First-principles data

## Sc2HfTe4 in Cmmm
HSE06 results
remark: without LO-TO splitting
highest zone-center phonon: 235 cm⁻¹